Simulation summary

Q: What does DFT-r2SCAN give for Ti2CoNiGe2 (Pmn21) (-1.2% biaxial strain in the (001) plane)?
A: The near-Fermi-level density of states (DOS, window half-width ≈ 0.4 eV) is 0.673 states/eV per atom.

Task: estimate the rev-vdW-DF2 result for TaWMo2S8 (tantalum tungsten molybdenum sulfide) (P3m1) (remark: doubtful).
Answer: near-Fermi-level density of states (DOS, window half-width ≈ 0.4 eV) 0.175 states/eV per atom

Task: estimate the PBE+D3(BJ) result for SSe3Sn2 (P-3m1) (on the lattice of W2SSe3) (remark: doubtful).
Answer: near-Fermi-level density of states (DOS, window half-width ≈ 0.4 eV) 0.606 states/eV per atom

Q: What does vdW-DF-cx give for Tl2Pb2FeO6 (thallium lead iron oxide) (I4/mmm)?
A: The near-Fermi-level density of states (DOS, window half-width ≈ 0.4 eV) is 0.398 states/eV per atom, the spin polarisation near the Fermi level is -16.68 % and the highest spin magnetic moment among all atomic sites is 2.713 μB.

Task: estimate the DFT-PBE result for NaMn4O8 (sodium manganese oxide) (R-3m) (remark: doubtful).
Answer: near-Fermi-level density of states (DOS, window half-width ≈ 0.4 eV) 0.303 states/eV per atom and spin polarisation near the Fermi level -99.14 %

Task: estimate the DFT-PBEsol result for TaNbMo4P6 (Cm) (remark: doubtful: the average over energy may be far from the value at the Fermi level itself, and can even change the other way).
Answer: near-Fermi-level density of states (DOS, window half-width ≈ 0.4 eV) 0.430 states/eV per atom

Q: What does vdW-DF give for Co3PtNi4Si4 (Pm) (+1.2% shear strain between [010] and [100]) (remark: doubtful)?
A: The near-Fermi-level density of states (DOS, window half-width ≈ 0.4 eV) is 0.619 states/eV per atom.

Q: What does WC give for RuRhAl2 (P2/m)?
A: The near-Fermi-level density of states (DOS, window half-width ≈ 0.4 eV) is 0.362 states/eV per atom.